First-principles data

HfZrS3 (C2/m) by r²SCAN → volume 20.1 Å³/atom